Relaxed structures from a DFT study of these cases:
- the V-O pair (V on Cu's site and interstitial O) in Cu (Fm-3m); 108-site supercell
- V on Cu's site in Cu (Fm-3m); 108-site supercell
- interstitial O in Cu (Fm-3m); 108-site supercell

They can include metastable forms, forms that only their symmetry keeps from distorting, and reference structures, such as a clean host or a free molecule. Many lattices were held, and may come from another functional. Learned potentials proposed many of the starting structures, and made any amorphous part.

A supercell with V in place of Cu and interstitial O (107 Cu, 1 O and 1 V atoms, net moment 1.6 μB), relaxed in r2SCAN:
109
Lattice="0 0 10.7158 10.7158 0 0 0 10.7158 0" pbc="T T T"
O 7.144 0 1.702
Cu 1.786 0 1.781
Cu 5.145 0 1.806
Cu 9.143 0 1.806
Cu 0.039 1.825 1.79
Cu 3.533 1.825 1.79
Cu 7.144 1.999 1.806
Cu 1.786 3.59 1.792
Cu 5.319 3.61 1.79
Cu 8.969 3.61 1.79
Cu 0.018 5.358 1.792
Cu 3.554 5.358 1.792
Cu 7.144 5.358 1.781
Cu 1.786 7.126 1.792
Cu 5.319 7.105 1.79
Cu 8.969 7.105 1.79
Cu 7.144 8.717 1.806
Cu 0.039 8.891 1.79
Cu 3.533 8.891 1.79
Cu 0.036 0 3.606
Cu 3.536 0 3.606
Cu 1.786 1.8 3.592
Cu 5.331 1.812 3.596
Cu 8.956 1.812 3.596
Cu 0.013 3.585 3.588
Cu 3.559 3.585 3.588
Cu 7.144 3.608 3.606
Cu 1.786 5.358 3.583
Cu 5.344 5.358 3.592
Cu 8.944 5.358 3.592
Cu 0.013 7.131 3.588
Cu 3.559 7.131 3.588
Cu 7.144 7.108 3.606
Cu 1.786 8.916 3.592
Cu 5.331 8.903 3.596
Cu 8.956 8.903 3.596
Cu 7.144 0 3.737
Cu 1.786 0 5.364
Cu 5.331 0 5.378
Cu 8.957 0 5.378
Cu 0.01 1.798 5.372
Cu 3.562 1.798 5.372
Cu 7.144 1.813 5.378
Cu 1.786 3.581 5.365
Cu 5.345 3.582 5.372
Cu 8.942 3.582 5.372
Cu 0.009 5.358 5.365
Cu 3.563 5.358 5.365
Cu 7.144 5.358 5.364
Cu 1.786 7.135 5.365
Cu 5.345 7.134 5.372
Cu 8.942 7.134 5.372
Cu 0.01 8.917 5.372
Cu 3.562 8.917 5.372
Cu 7.144 8.903 5.378
Cu 0.023 0 7.129
Cu 3.549 0 7.129
Cu 1.786 1.796 7.135
Cu 5.349 1.795 7.143
Cu 8.939 1.795 7.143
Cu 0.009 3.581 7.139
Cu 3.563 3.581 7.139
Cu 7.144 3.595 7.129
Cu 1.786 5.358 7.138
Cu 5.348 5.358 7.135
Cu 8.94 5.358 7.135
Cu 0.009 7.135 7.139
Cu 3.563 7.135 7.139
Cu 7.144 7.121 7.129
Cu 1.786 8.919 7.135
Cu 5.349 8.921 7.143
Cu 8.939 8.921 7.143
Cu 7.144 0 7.156
Cu 1.786 0 8.909
Cu 5.313 0 8.896
Cu 8.975 0 8.896
Cu 0.021 1.802 8.906
Cu 3.551 1.802 8.906
Cu 7.144 1.831 8.896
Cu 1.786 3.583 8.917
Cu 5.342 3.593 8.906
Cu 8.946 3.593 8.906
Cu 0.011 5.358 8.917
Cu 3.561 5.358 8.917
Cu 7.144 5.358 8.909
Cu 1.786 7.133 8.917
Cu 5.342 7.123 8.906
Cu 8.946 7.123 8.906
Cu 0.021 8.914 8.906
Cu 3.551 8.914 8.906
Cu 7.144 8.885 8.896
V 7.144 0 10.618
Cu 0.025 0 10.683
Cu 3.547 0 10.683
Cu 1.786 1.797 10.701
Cu 5.309 1.835 10.683
Cu 8.979 1.835 10.683
Cu 0.022 3.594 10.702
Cu 3.55 3.594 10.702
Cu 7.144 3.597 10.683
Cu 1.786 5.358 10.707
Cu 5.347 5.358 10.701
Cu 8.941 5.358 10.701
Cu 0.022 7.122 10.702
Cu 3.55 7.122 10.702
Cu 7.144 7.119 10.683
Cu 1.786 8.919 10.701
Cu 5.309 8.881 10.683
Cu 8.979 8.881 10.683

A supercell with V in place of Cu and interstitial O (107 Cu, 1 O and 1 V atoms, net moment 2.2 μB), relaxed in r2SCAN:
109
Lattice="0 0 10.7158 10.7158 0 0 0 10.7158 0" pbc="T T T"
O 8.87 8.989 1.726
Cu 1.808 0.025 1.785
Cu 5.307 0.027 1.813
Cu 8.986 0.223 1.842
Cu 0.05 1.837 1.791
Cu 3.564 1.804 1.79
Cu 7.117 1.836 1.813
Cu 1.802 3.582 1.788
Cu 5.34 3.58 1.79
Cu 8.936 3.581 1.793
Cu 0.028 5.334 1.79
Cu 3.562 5.342 1.788
Cu 7.119 5.336 1.785
Cu 8.939 6.989 1.795
Cu 1.81 7.116 1.79
Cu 5.307 7.094 1.791
Cu 0.155 8.921 1.795
Cu 3.563 8.923 1.793
Cu 6.921 8.874 1.842
Cu 0.036 0.024 3.608
Cu 3.557 0.014 3.595
Cu 7.119 0.024 3.592
Cu 1.798 1.802 3.586
Cu 5.341 1.803 3.589
Cu 8.935 1.837 3.622
Cu 0.017 3.579 3.589
Cu 3.569 3.574 3.582
Cu 7.13 3.587 3.595
Cu 1.796 5.348 3.585
Cu 5.342 5.346 3.586
Cu 8.934 5.334 3.6
Cu 0.023 7.12 3.595
Cu 3.565 7.127 3.589
Cu 7.12 7.108 3.608
Cu 1.81 8.926 3.6
Cu 5.307 8.925 3.622
Cu 8.939 8.921 3.727
Cu 1.797 0.011 5.369
Cu 5.346 0.012 5.372
Cu 8.929 0.025 5.38
Cu 0.014 1.802 5.37
Cu 3.569 1.798 5.366
Cu 7.132 1.798 5.372
Cu 1.795 3.575 5.367
Cu 5.346 3.575 5.366
Cu 8.932 3.582 5.373
Cu 0.013 5.348 5.368
Cu 3.569 5.349 5.367
Cu 7.133 5.347 5.369
Cu 1.796 7.131 5.368
Cu 5.342 7.13 5.37
Cu 8.934 7.116 5.382
Cu 0.028 8.926 5.382
Cu 3.562 8.928 5.373
Cu 7.119 8.931 5.38
Cu 0.023 0.014 7.129
Cu 3.563 0.009 7.135
Cu 1.794 1.798 7.141
Cu 5.345 1.799 7.138
Cu 8.934 1.804 7.135
Cu 0.01 3.574 7.141
Cu 3.569 3.574 7.141
Cu 7.134 3.581 7.135
Cu 1.795 5.349 7.141
Cu 5.346 5.35 7.141
Cu 8.932 5.342 7.134
Cu 0.017 7.127 7.137
Cu 3.569 7.134 7.141
Cu 7.13 7.121 7.129
Cu 1.802 8.928 7.134
Cu 5.34 8.925 7.135
Cu 8.936 8.923 7.135
Cu 7.134 0.01 7.15
Cu 1.8 0.012 8.918
Cu 5.329 0.008 8.901
Cu 8.957 0.027 8.879
Cu 0.017 1.803 8.913
Cu 3.566 1.799 8.917
Cu 7.136 1.815 8.901
Cu 1.794 3.575 8.918
Cu 5.345 3.578 8.917
Cu 8.934 3.58 8.912
Cu 0.014 5.346 8.913
Cu 3.569 5.35 8.918
Cu 7.132 5.344 8.918
Cu 1.798 7.13 8.913
Cu 5.341 7.127 8.913
Cu 8.935 7.094 8.879
Cu 0.05 8.925 8.879
Cu 3.564 8.925 8.912
Cu 7.117 8.903 8.879
Cu 8.986 8.874 10.493
Cu 0.02 0.024 10.691
Cu 3.578 0.01 10.706
V 7.131 0.013 10.702
Cu 1.8 1.798 10.704
Cu 5.329 1.815 10.708
Cu 8.957 1.836 10.689
Cu 0.023 3.587 10.701
Cu 3.563 3.581 10.706
Cu 7.134 3.565 10.706
Cu 1.797 5.347 10.705
Cu 5.346 5.344 10.704
Cu 8.929 5.336 10.691
Cu 0.036 7.108 10.692
Cu 3.557 7.121 10.701
Cu 7.119 7.124 10.691
Cu 1.808 8.931 10.691
Cu 5.307 8.903 10.689

A supercell with V in place of Cu and interstitial O (107 Cu, 1 O and 1 V atoms, net moment 2 μB), relaxed in r2SCAN:
109
Lattice="0 0 10.7158 10.7158 0 0 0 10.7158 0" pbc="T T T"
V 7.18 0 0.026
Cu 10.678 0 0.034
Cu 1.762 1.807 0.027
Cu 5.36 1.831 0.023
Cu 8.952 1.822 0.013
Cu 0.001 3.596 0.011
Cu 3.562 3.609 0.03
Cu 7.156 3.581 0.01
Cu 1.776 5.358 0.014
Cu 5.37 5.358 0.014
Cu 8.932 5.358 0.009
Cu 0.001 7.12 0.011
Cu 3.562 7.106 0.03
Cu 7.156 7.135 0.01
Cu 1.762 8.909 0.027
Cu 5.36 8.885 0.023
Cu 8.952 8.893 0.013
Cu 3.589 0 0.168
Cu 1.761 0 1.811
Cu 5.368 0 1.835
Cu 8.957 0 1.828
Cu 3.566 1.816 1.818
Cu 7.157 1.818 1.818
Cu 10.712 1.803 1.805
Cu 1.777 3.588 1.801
Cu 5.364 3.591 1.804
Cu 8.937 3.586 1.8
Cu 3.57 5.358 1.802
Cu 7.153 5.358 1.795
Cu 10.712 5.358 1.799
Cu 1.777 7.128 1.801
Cu 5.364 7.125 1.804
Cu 8.937 7.129 1.8
Cu 3.566 8.899 1.818
Cu 7.157 8.898 1.818
Cu 10.712 8.913 1.805
Cu 0.003 0 3.587
Cu 3.562 0 3.587
Cu 7.16 0 3.567
Cu 1.775 1.801 3.574
Cu 5.365 1.806 3.577
Cu 8.938 1.8 3.58
Cu 3.569 3.587 3.574
Cu 7.153 3.591 3.583
Cu 10.713 3.583 3.576
Cu 1.779 5.358 3.574
Cu 5.362 5.358 3.577
Cu 8.934 5.358 3.576
Cu 3.569 7.129 3.574
Cu 7.153 7.125 3.583
Cu 10.713 7.133 3.576
Cu 1.775 8.915 3.574
Cu 5.365 8.91 3.577
Cu 8.938 8.916 3.58
Cu 1.761 0 5.332
Cu 5.389 0 5.323
Cu 8.929 0 5.344
Cu 3.568 1.82 5.328
Cu 7.156 1.797 5.346
Cu 10.709 1.801 5.347
Cu 1.777 3.587 5.346
Cu 5.365 3.587 5.347
Cu 3.569 5.358 5.344
Cu 1.777 7.129 5.346
Cu 5.365 7.129 5.347
Cu 3.568 8.896 5.328
Cu 7.156 8.919 5.346
Cu 10.709 8.915 5.347
Cu 8.934 3.584 5.351
Cu 7.153 5.358 5.352
Cu 10.712 5.358 5.35
Cu 8.934 7.132 5.351
Cu 3.577 0 6.95
Cu 7.171 0 7.118
Cu 10.695 0 7.097
Cu 1.761 1.813 7.116
Cu 5.375 1.816 7.113
Cu 8.934 1.804 7.124
Cu 3.569 3.603 7.113
Cu 7.155 3.592 7.125
Cu 10.707 3.588 7.131
Cu 1.774 5.358 7.129
Cu 5.367 5.358 7.127
Cu 8.933 5.358 7.133
Cu 3.569 7.113 7.113
Cu 7.155 7.124 7.125
Cu 10.707 7.128 7.131
Cu 1.761 8.902 7.116
Cu 5.375 8.9 7.113
Cu 8.934 8.912 7.124
Cu 1.577 0 8.932
O 3.526 0 8.905
Cu 5.499 0 8.91
Cu 8.965 0 8.906
Cu 7.168 1.826 8.91
Cu 10.69 1.828 8.925
Cu 3.564 1.971 8.929
Cu 1.756 3.605 8.928
Cu 5.381 3.607 8.923
Cu 8.931 3.591 8.925
Cu 3.568 5.358 8.928
Cu 7.156 5.358 8.929
Cu 10.704 5.358 8.928
Cu 1.756 7.111 8.928
Cu 5.381 7.109 8.923
Cu 8.931 7.125 8.925
Cu 3.564 8.745 8.929
Cu 7.168 8.889 8.91
Cu 10.69 8.888 8.925

A supercell with V in place of Cu and interstitial O (107 Cu, 1 O and 1 V atoms, net moment 1.4 μB), relaxed in r2SCAN:
109
Lattice="0 0 10.7158 10.7158 0 0 0 10.7158 0" pbc="T T T"
Cu 5.335 1.809 0.002
V 7.157 10.703 0.013
O 8.172 9.688 1.028
Cu 1.785 0.01 1.787
Cu 5.291 0.026 1.814
Cu 3.549 1.808 1.792
Cu 0.087 1.873 1.795
Cu 7.117 1.853 1.814
Cu 1.806 3.597 1.792
Cu 5.336 3.595 1.792
Cu 8.941 3.58 1.797
Cu 0.016 5.348 1.794
Cu 3.547 5.338 1.792
Cu 7.134 5.359 1.787
Cu 1.796 7.128 1.794
Cu 5.271 7.057 1.795
Cu 8.939 7.098 1.795
Cu 0.046 8.921 1.795
Cu 3.564 8.918 1.797
Cu 9.108 0.275 1.964
Cu 6.869 8.752 1.964
Cu 0.057 0.008 3.629
Cu 3.543 0.013 3.59
Cu 7.119 0.025 3.608
Cu 1.803 1.808 3.595
Cu 5.341 1.803 3.582
Cu 0.022 3.595 3.594
Cu 3.568 3.576 3.586
Cu 7.131 3.601 3.59
Cu 5.336 5.341 3.595
Cu 8.938 5.348 3.588
Cu 1.786 5.358 3.585
Cu -0.001 7.144 3.571
Cu 3.549 7.122 3.594
Cu 7.136 7.087 3.629
Cu 1.796 8.922 3.588
Cu 8.939 8.921 3.618
Cu 8.939 1.873 3.659
Cu 5.271 8.921 3.659
Cu 1.8 0.01 5.372
Cu 5.338 0.014 5.37
Cu 8.931 0.01 5.357
Cu 0.023 1.808 5.375
Cu 3.573 1.798 5.369
Cu 7.13 1.806 5.37
Cu 1.796 3.579 5.368
Cu 5.346 3.571 5.369
Cu 8.936 3.597 5.378
Cu 3.565 5.347 5.368
Cu 7.134 5.344 5.372
Cu 0.013 5.358 5.358
Cu 1.786 7.131 5.358
Cu 5.336 7.121 5.375
Cu 8.938 7.128 5.368
Cu 0.016 8.922 5.368
Cu 3.547 8.924 5.378
Cu 7.134 8.929 5.357
Cu 0.018 0.013 7.115
Cu 3.563 0.008 7.135
Cu 7.137 0.007 7.134
Cu 1.797 1.798 7.145
Cu 5.351 1.792 7.146
Cu 8.935 1.808 7.121
Cu 0.014 3.576 7.14
Cu 3.573 3.571 7.145
Cu 7.136 3.58 7.135
Cu 1.796 5.347 7.137
Cu 5.346 5.347 7.145
Cu 8.936 5.338 7.119
Cu 0.022 7.122 7.121
Cu 3.568 7.13 7.14
Cu 7.131 7.126 7.115
Cu 1.806 8.924 7.119
Cu 5.336 8.924 7.121
Cu 8.941 8.918 7.136
Cu 8.939 7.057 8.843
Cu 0.087 8.921 8.843
Cu 1.798 0.014 8.91
Cu 8.958 0.026 8.863
Cu 0.01 1.803 8.913
Cu 3.574 1.792 8.923
Cu 7.146 1.809 8.907
Cu 1.797 3.571 8.918
Cu 5.351 3.569 8.923
Cu 8.935 3.595 8.908
Cu 0.023 5.341 8.908
Cu 3.573 5.347 8.918
Cu 7.13 5.346 8.91
Cu 1.803 7.121 8.908
Cu 5.341 7.134 8.913
Cu 3.549 8.924 8.908
Cu 7.117 8.902 8.863
Cu 5.335 10.714 8.907
Cu 9.108 8.752 10.441
Cu 0.037 0.025 10.691
Cu 3.562 0.007 10.709
Cu 1.798 1.806 10.702
Cu 8.958 1.853 10.689
Cu 0.018 3.601 10.703
Cu 3.563 3.58 10.708
Cu 7.137 3.582 10.709
Cu 1.8 5.344 10.705
Cu 5.338 5.346 10.702
Cu 8.931 5.359 10.706
Cu 0.057 7.087 10.708
Cu 3.543 7.126 10.703
Cu 7.119 7.107 10.691
Cu 1.785 8.929 10.706
Cu 5.291 8.902 10.689
